We ran ωB97M-V//PBE0-D3(BJ) in PySCF on the gas-phase reaction SiH3OCH(CH2N(CH3)2)(CH3) → CH3N(CH3)CH2C(CH3)O + SiH4 (remark: this method missed its lab check on main-group barriers) and found that its enthalpy barrier at 298 K for one step is 254.7 kJ/mol.
When the gas-phase reaction SiI3OC(CH3)(CHC(CH3)(O)) → CH3C(O)CHCCH2 + SiI3OH is calculated with ωB97M-V//PBE0-D3(BJ) (remark: this method missed its lab check on main-group barriers), the enthalpy barrier at 298 K for one step is 306.5 kJ/mol.
When the gas-phase reaction BEt3 → BHEt2 + C2H4 is calculated with CCSD(T)//ωB97M-V (remark: the same calculation in ωB97M-V missed its lab check), the one-step enthalpic barrier at 298 K is 140.1 kJ/mol.
When the gas-phase reaction TaHF4 → TaF3 + HF is calculated with ωB97M(2)//PBE0-D3(BJ) (remark: not checked against measurements; the saddle lies below the separated products), the one-step enthalpic barrier at 298 K is 268.1 kJ/mol.
When SiBr₄ + Si₂H₆ → SiH₃SiBr₃ + SiH₃Br (silylation, gas phase) is calculated with r²SCAN-D4//ωB97X-D3(BJ) (remark: not checked against measurements), the activation enthalpy at 298 K relative to the separated reactants on the singlet surface is 242.5 kJ/mol.
When the gas-phase reaction BiMe3 + H2O → BiMe2(OH) + CH4 is calculated with CCSD(T)//PBE0-D3(BJ) (remark: not checked against measurements; the barrier from the reactants' complex may be much higher), the one-step activation enthalpy at 298 K relative to the separated reactants is 162.6 kJ/mol.
We ran r²SCAN-D4//ωB97X-D3(BJ) on the gas-phase reaction NH3 + cyclo[OSiH2OSiH2OSiH2OSiH2] → NH2SiH2OSiH2OSiH2OSiH2OH (second reactant: a molecular model of a siloxane ring of four Si; surface modeled: silica) (remark: not checked against measurements) and found that its activation enthalpy at 298 K relative to the separated reactants on the singlet surface is 110.6 kJ/mol.
We ran PW6B95-D3(BJ)//ωB97X-D3(BJ) on the gas-phase protolysis Ir(EtCp)(chd) + CH3OH → Ir(CH3O)(chd) + EtCpH (EtCpH: 1-ethylcyclopentadiene, chd: 1,3-cyclohexadiene) (remark: the same calculation in ωB97M-V missed its lab check on activation energies; the saddle lies below the separated products; part of the path wasn't followed, so the barrier may be higher) and found that its activation enthalpy at 298 K relative to the separated reactants on the singlet surface is 149.0 kJ/mol.